DFT results

Task: estimate the DFT (r2SCAN) result for CaNiIO$_6$ [P312].
Answer: modulus of the Ni atomic spin moment with SO coupling 0.85 μB and total m$_s$ (with SOC) 1.00 μB per formula unit

Task: estimate the DFT (r2SCAN) result for Na$_3$In(PO$_4$)$_2$ [P2$_1$/c].
Answer: electron effective mass along b 0.47 m_0, electron effective mass at 12° from the a axis 0.51 m_0 and m$_e$* at 12° from the ab-plane normal 0.63 m_0